Simulation summary

## Li2MgGeTe4 (space group I-4)
HSE06+D3 results
calculated minimum direct energy gap: 2.20 eV
calculated E_gap with SO coupling: 1.57 eV
mass per unit volume: 4.43 g/cc
energy above the convex hull of competing phases: 68 meV/atom

## double perovskite MgLaNaTeO6
HSE results
calculated minimum direct energy gap: 4.74 eV